Simulation summary

We ran r²SCAN+rVV10 on rescaled r²SCAN geometries on O trapped at a vacancy of Ti in Ti2N (space group P42/mnm) (O next to 5 Ti and 2 N) (remark: not checked against measurements) and found that its binding energy Eb between the vacancy and the O interstitial (zero-point vibrations omitted, positive if binding is favourable) is 0.42 eV and its vacancy trap binding energy for the oxygen interstitial (attraction positive, r2SCAN ZPVE included) is 0.42 eV.
We ran RPBE on rescaled r²SCAN geometries on O trapped at a vacancy in Ir (space group Fm-3m) (O next to 3 Ir) (remark: not checked against measurements) and found that its binding energy Eb between the vacancy and the O interstitial (zero-point vibrations omitted, positive if binding is favourable) is 1.96 eV and its vacancy trap binding energy for the oxygen interstitial (attraction positive, r2SCAN ZPVE included) is 2.00 eV.
We ran DFT-r2SCAN on O trapped at a vacancy in gold (space group Fm3̄m) (O coordinated by 3 Au) (remark: not checked against measurements) and found that its binding energy Eb between the vacancy and the O interstitial (zero-point vibrations omitted, positive if binding is favourable) is 0.38 eV and its Eb of interstitial O to the vacancy (with ZPE, Eb > 0 for attraction) is 0.40 eV.
We ran r²SCAN+rVV10 on rescaled r²SCAN geometries on O trapped at a vacancy of Si in trimolybdenum silicide (space group Pm3̄n) (4 Mo adjacent to O, one Mo atom relocated from its regular position to one of the Si sites) (remark: not checked against measurements) and found that its binding energy Eb between the vacancy and the O interstitial (zero-point vibrations omitted, positive if binding is favourable) is 2.25 eV and its vacancy trap binding energy for the oxygen interstitial (attraction positive, r2SCAN ZPVE included) is 2.27 eV.